First-principles data

With r2SCAN+rVV10, we obtain for InSbTe2 (No. 160) a pressure derivative of the highest mode frequency of 1.8 cm-1/GPa, a mode Grüneisen parameter of the highest-frequency phonon of 0.30, a minimum Grüneisen coefficient of vibrational modes with wavenumbers of at least 50 cm-1 of -4.2 and a bulk modulus B of 25 GPa.
Calculations on ZnZrO3 (zinc zirconate) (No. 167) with r2SCAN yield a pressure derivative of the highest mode frequency of 5.4 cm-1/GPa, a mode Grüneisen parameter of the highest-frequency phonon of 1.39, a minimum Grüneisen coefficient of vibrational modes with wavenumbers of at least 50 cm-1 of -5.6 and a bulk modulus B of 187 GPa.
With r2SCAN, we obtain for brannerite-type MgV2O6 (C2/m) a pressure derivative of the highest mode frequency of -11.4 cm-1/GPa, a mode Grüneisen parameter of the highest-frequency phonon of -0.39 and a bulk modulus B of 33 GPa.
With r2SCAN+U, we obtain for Ba2CrO4 (Pnma) a pressure derivative of the highest mode frequency of 7.6 cm-1/GPa, a mode Grüneisen parameter of the highest-frequency phonon of 0.65, a minimum Grüneisen coefficient of vibrational modes with wavenumbers of at least 50 cm-1 of -0.11 and a bulk modulus B of 66 GPa.